Calculated properties

| Crystal | Case | Method | Remark | Change in the electron barrier on polarization switching (pointing away from the electrode minus toward it) [eV] |
|---|---|---|---|---|
| Pca21 ZrO2(001) capacitor with SrO-terminated SrVO3(001) electrodes under short-circuit boundary conditions | 8 cation planes thick, cubic perovskite SrVO3 strained to fit the film, abrupt single-domain model, polarization counted from cubic fluorite | PBEsol with a finer k-mesh on r2SCAN+rVV10 geometries | the same calculation in r2SCAN+rVV10 missed its lab check; the electrode is strained by up to 6.3%; sensitive to spin; includes any change in the interface's bonding | -0.23 |
| a shorted capacitor of polar (Pca21) Hf0.5Zr0.5O2 (111) between Ru(0001) electrodes | 6 cation planes thick, ordered alloy, hcp Ru strained to fit the film, abrupt single-domain model, polarization counted from cubic fluorite, with 1/2 F added for each outermost cation at its top interface, at the top electrode | TASK on r2SCAN+rVV10 geometries | the same calculation in r2SCAN+rVV10 missed its lab check; includes any change in the interface's bonding | -0.51 |
| Ag(001)/P4mm-BaTiO3(001)/Ag(001) junction in short circuit | 17 cation planes thick, ending in BaO, fcc Ag strained to fit the film, abrupt single-domain model | RPBE on r2SCAN+rVV10 geometries | the same calculation in r2SCAN+rVV10 missed its lab check; sensitive to the k-mesh; includes any change in the interface's bonding | 0.75 |
| wurtzite-phase Al0.75Y0.25N (0001) layer between two grounded Si-terminated CoSi2 (111) contacts | 8 cation planes thick, ordered alloy with zigzag chains of the rarer cation, fluorite-type CoSi2 strained to fit the film, abrupt single-domain model | PBEsol with a finer k-mesh on r2SCAN+rVV10 geometries | the same calculation in r2SCAN+rVV10 missed its lab check; an electrode reconstructed; includes any change in the interface's bonding | -0.46 |
| short-circuited TiN(111)/Pca2_1-Hf0.5Zr0.5O2(001)/TiN(111) heterostructure with each electrode terminated by its Ti plane | 8 cation planes thick, ordered alloy, rock-salt TiN strained to fit the film, abrupt single-domain model, polarization counted from cubic fluorite, with 1/2 N added for each outermost cation at its top interface, at the bottom electrode | RPBE on r2SCAN+rVV10 geometries | the same calculation in r2SCAN+rVV10 missed its lab check; a band edge is near the Fermi level in r2SCAN+rVV10, so carriers may spill into the film; includes any change in the interface's bonding | 0.31 |
| a shorted capacitor of polar (Pca21) Hf0.5Zr0.5O2 (001) between Mo(110) electrodes | 8 cation planes thick, ordered alloy, bcc Mo strained to fit the film, abrupt single-domain model, polarization counted from cubic fluorite, with 1 O added for each outermost cation at its top interface, at the bottom electrode | PBEsol on r2SCAN+rVV10 geometries | the same calculation in r2SCAN+rVV10 missed its lab check; includes any change in the interface's bonding | 0.17 |
| short-circuited HfN(111)/Pca2_1-ZrO2(001)/HfN(111) heterostructure with each electrode terminated by its Hf plane | tFE = 8 cation layers, B1-HfN strained to the FE lattice, abrupt monodomain model, P vs. cubic fluorite | spin-polarized r2SCAN+rVV10 on geometries relaxed without spin | the same calculation in r2SCAN+rVV10 missed its lab check; a band edge is near the Fermi level in r2SCAN+rVV10, so carriers may spill into the film; includes any change in the interface's bonding | 0.71 |
| w-AlN(0001) capacitor with RuO2-terminated SrRuO3(001) electrodes under short-circuit boundary conditions | 8 cation planes thick, cubic perovskite SrRuO3 strained to fit the film, single domain | TASK on r2SCAN+rVV10 geometries | the same calculation in r2SCAN+rVV10 missed its lab check; an electrode reconstructed; an interface reacted; sensitive to spin; includes any change in the interface's bonding | 0.92 |